First-principles data

Within HSE06@PBE, Ga₂Al₄P₃As₃ (Pm, #6) ((001) in-plane biaxial strain of -0.5%) is found to have a calculated electronic band gap of 1.9 eV.
Within DFT (PBEsol), Mg₄BiSe₂Cl (I4/mmm, #139) is found to have an average volume per atom of 22 A^3/atom.
Within AM05, CaPb₂O₅ (P1̄, #2) (remark: doubtful: it includes the strain energy of another functional's geometry) is found to have an E_f of -1.4 eV atom⁻¹.
Within r2SCAN0+SOC, C₆Br₄O₆Ru₂ (C2/m, #12) (shear strain of +2.4% between the [100] and [010] directions) is found to have a calculated direct band gap of 4.497 eV.
Mn₂CAs₂O₂ (C2/m, #12) was studied in DFT-LDA, where its net spin moment equals 0.0 Bohr magnetons per atom.
SrLaZn₂Si₂ (P3̄m1, #164) (ε_biax = +2.25% in the (0001) plane, all other strains zero) was studied in r2SCAN meta-GGA, where its mean NN distance equals 2.781 Å, its shortest Zn–X distance (X in the first shell) equals 2.500 Å and its distance from Zn to its farthest first-shell neighbor equals 2.500 Å.
Within r2SCAN meta-GGA, ZrRu2N (P4/nmm) (on the lattice of ZrNb2N) (remark: doubtful) is found to have a C44 of 61.38 GPa, an isotropic Poisson ratio (VRH) of 0.245, a vL (polycrystal) of 4.795 km s⁻¹, an aggregate shear-wave velocity VS of 2.787 km s⁻¹ and a Debye temperature ΘD from the average sound velocity of 370.2 K.
Within PET-OMat-S (machine-learned potential), Sr2NiO3F (P4/nmm) is found to have a B0 of 91 GPa.
Within r2SCAN meta-GGA, LuCoAl₂ (Cmcm, #63) is found to have a lowest q = 0 optical phonon frequency ν_opt (minus sign if imaginary) of 93.81 cm-1.
Pb₅Se₅O (C2/m, #12) was studied in GFN1-xTB (tight binding), where its average volume per atom equals 25 A^3/atom.
Y₂WO₆ (C2/m, #12) was studied in DFT (PBEsol) (remark: doubtful), where its electron effective mass m* equals 1.43 m_0.
Li₂CdGeS₃Se (Cm, #8) was studied in BLYP (remark: doubtful: it includes the strain energy of another functional's geometry), where its E_f equals -0.9 eV atom⁻¹.